Computed values

According to r2SCAN+rVV10, a freestanding nanosheet of polar Pmn2_1-phase HfO2 with (011) faces and 5 cation layers (hkl for a 3.4 × 5.1 × 3.8 Å cell, adsorbate-free, P+ and P− faces assigned as cut) (remark: not checked against measurements; the film left that phase as it relaxed, and what it became depends on the search) has a slab energy in excess of the bulk crystal divided by the total area of both surfaces of 1.213 J/m2, a ΔE_tot w.r.t. the bulk P21/c phase of 438.8 meV per cation and a vacuum level offset ΔE_vac (positive polar face minus negative polar face) of 0.00 eV.
At the PBEsol on r2SCAN+rVV10 geometries level, a free-standing (101) film of 8 cation layers cut from polar orthorhombic (Pca21) ZrO2 (polar axis c, at -3% biaxial strain, bare, faces named by its polarization as cut) (remark: not checked against measurements; the film left that phase as it relaxed, and what it became depends on the search) shows a surface excess energy per unit area, averaged over both sides and referenced to the equally strained crystal of 1.642 J/m2, an energy with respect to strain-free monoclinic bulk (P21/c) of 560.3 meV per cation and a vacuum level offset ΔE_vac (positive polar face minus negative polar face) of 0.00 eV.
At the r2SCAN+rVV10 level, a slab model of the orthorhombic Pca21 Hf0.5Zr0.5O2 (111) surface (free-standing, 5 cation layers) (polar axis along c, alternating Hf and Zr planes, 3 H2O adsorbed per 45 Å² surface cell on each side) (remark: not checked against measurements; includes the effect of the field from its faces' net charge) shows a slab energy in excess of the bulk crystal and free H2O at 0 K, divided by the total area of both surfaces of 0.141 J/m2 and an E_rel w.r.t. monoclinic P21/c bulk and H2O(g) at 0 K of 78.6 meV per cation.